{"formula": "hydroxylated α-quartz SiO2(0001) surface with a geminal silanol density of 9.7 OH/nm²", "case": "etch step (*O)SiF3 + HF(g) + NH3(g) → *OH + NH3(g) + SiF4(g) (HF breaking the last Si-O back bond, with NH3 as the proton's relay; once the site has reacted with 1 HF), surface unit cell of 1.44 nm²", "xc": "HSE06-D3(BJ)//r²SCAN+rVV10", "remark": "r2SCAN+rVV10 missed its lab check on barriers; a barrierless path may exist; a lower path may exist", "activation barrier (from an intermediate) [eV]": 1.46, "transition-state energy (relative to the separated reactants) [eV]": -0.26, "reverse barrier (from the adsorbed products) [eV]": 1.06, "overall barrier (largest rise from any state to a later one, desorption included) [eV]": 1.48}